First-principles data

Q: What does r²SCAN-D4//ωB97X-D3(BJ) give for the gas-phase dissociative electron attachment e⁻ + Si(OH)3(OEt) → Si(OH)2(OEt)⁻ + OH (remark: not checked against measurements)?
A: The thermochemical reaction threshold ΔE(0 K) is 4.45 eV.

Task: estimate the DFT-r2SCAN result for a Ga atom (neighbours O at 1.84, 1.87, 1.90 and 1.98 Å; nearest metal In at 2.96 Å; 4.84 Å from the defect) at an O vacancy holding one H (charge 0; as H on metal; the missing O was bonded to 3 Ga; nearest metals Ga at 1.6 Å, Ga at 1.9 Å, Ga at 2.3 Å, Ga at 3.4 Å and Ga at 3.6 Å) in a-InGaO (In:Ga = 1:5) (remark: not checked against measurements; a learned potential made the glass; this method's Ga and In couplings were 30 to 70% too small in two measured radicals; the isotropic part lacks core polarization; this form is never the stable one in HSE06).
Answer: isotropic hyperfine coupling a_iso of gallium-69 89.0 MHz, smallest-magnitude ⁶⁹Ga A-tensor principal value 82.0 MHz, gallium-69 principal hyperfine parameter A of intermediate magnitude 83.0 MHz and ⁶⁹Ga HFC tensor principal value of greatest magnitude 103 MHz

Q: What does DD-RSH-CAM give for substitutional arsenic on the molybdenum site (AsMo) in 2H-molybdenum diselenide (P6₃/mmc) (remark: this method missed its lab check on levels)?
A: The ZPL (e⁻ capture at q = 0) is 0.78 eV, the Franck-Condon shift d_FC for capture of an electron by a center of charge 0 is 0.02 eV, the PL band maximum ħω_max for radiative capture of a CBM electron in charge state 0 is 0.76 eV and the PL FWHM (300 K, electron capture, initial charge 0) is 0.08 eV.

Task: estimate the PBE0-D3(BJ) on r²SCAN+rVV10 geometries result for the reaction P-O + H2O → P-OH + H-O of one molecule with one P-O bond in Si₃₂P₄O₇₄ supercell representing PSG with Si/P = 8 (at one 1.58 Å bond picked for a low transition state and for a low product, with the attacked P bonded to 4 O, and the leaving O to 1 P and 1 Si at an angle of 147° to the bond) (remark: the glass is a bond-switching model).
Answer: calculated supercell bandgap at the Γ point prior to insertion of the molecule 7.85 eV, calculated supercell band gap at Γ with the unreacted molecule nearby 7.67 eV and calculated cell bandgap at the Γ point after the reaction 7.91 eV

Q: What does DFT-r2SCAN give for wurtzite AlN with Sr on 4.17% of the cation sites and Ge on 4.17% of the cation sites (stress-free, one quasi-random Al44Sr2Ge2N48 cell)?
A: The clamped static relative permittivity perpendicular to the c axis is 8.24 and the κ_33 (static, fixed strain) is 10.30.

Q: What does PBE0-D3(BJ)//ωB97X-D3(BJ) give for the gas-phase dissociative electron attachment e⁻ + Mo(EtCp)(NO) → Mo(EtCp) + NO⁻ (remark: not checked against measurements; a ground state's spin is unsure)?
A: The thermochemical reaction threshold ΔE(0 K) is 3.40 eV.

Task: estimate the DLPNO-CCSD(T)/CBS//B3LYP-D4 plus ωB97M-V/SMD solvation with no outer waters and a literature proton hydration energy result for the acid dissociation [Al(C₆H₅O₇)(H₂O)₃] ⇌ [Al(C₆H₅O₇)(OH)(H₂O)₂]⁻ + H⁺ in water (ligand, in any protonation state: citrate) (remark: the same calculation in ωB97M-V/SMD missed its lab check; the method's mean absolute error on like measurements is 4.4 log units).
Answer: −log K_a at 25 °C 5.3

Q: What does LC-ωPBE-D3(BJ)/SMD//B3LYP-D4 with no outer waters give for the aqueous equilibrium [Cu(H2O)6]²⁺ + C3H2O4²⁻ ⇌ [Cu(C3H2O4)(H2O)3] + 3 H2O (ligand, in any protonation state: malonate) (remark: the same calculation in ωB97M-V/SMD missed its lab check; the method's mean absolute error on like measurements is 8.8 log units)?
A: The log10 of the association constant at 25 °C is 20.7.

Task: estimate the HSE06 on r²SCAN+rVV10 geometries result for Ce-doped polar orthorhombic Hf₀.₅Zr₀.₅O₂ (Pca2₁) with Ce on 6.25% of cation sites ((111)-oriented film at +3% epitaxial strain, biaxial, one Hf₁₅Zr₁₅Ce₂O₆₄ special quasirandom structure, uniform switching through the Pbcm phase, oxygen ions passing through the cation planes) (remark: not checked against measurements).
Answer: ferroelectric switching energy barrier 200.1 meV per formula unit

Q: What does DFT-r2SCAN give for the CsCl-type IrAl(110) / 7 atomic planes of N-terminated rock-salt TiN(111) / CsCl-type IrAl(110) junction (listed from the bottom up, matched at 6:10:6 surface cells, strained by up to 1.3%, each crystal's close-packed rows turned from the last one's by 19° then 19°) (remark: this method missed its lab check; an idealized interface)?
A: The work of adhesion between the TiN and the upper IrAl is 1.91 J/m².

Q: What does r²SCAN+rVV10 give for the etch step (*Ge)(*Si)SiCl2 + HCl(g) → (*Si)SiCl3 + *GeH (HCl breaking the Si-Ge back bond; once the site has reacted with 1 HCl) on Si₀.₅Ge₀.₅(100)(2×1) with one Cl per dimer atom (1.22 nm² supercell) (remark: includes the strain of a crowded layer; one random arrangement of the alloy; other bonds change too)?
A: The reaction ZPE change, ΔZPE_rxn (product minus separated reactants) is 0.03 eV.

Q: What does rev-vdW-DF2 give for a pseudomorphic W film on Ta(100) (remark: the same calculation in r2SCAN+rVV10 missed its lab check on wetting)?
A: The differential formation energy per atom of monolayer 1, unstrained bulk metal reference (wetting if negative) is 0.62 eV, the ΔE_f (ML 2) per atom vs. unstrained bulk metal is 0.10 eV, the ΔE_f (ML 3) per atom vs. unstrained bulk metal is 0.23 eV, the areal energy cost of depositing the first monolayer from the bulk metal (negative if favorable) is 0.92 J/m², the average energy per atom to desorb the whole first monolayer as free atoms is 8.11 eV and the subsurface burial energy of the first monolayer, per atom (negative if burial is favored) is -0.71 eV.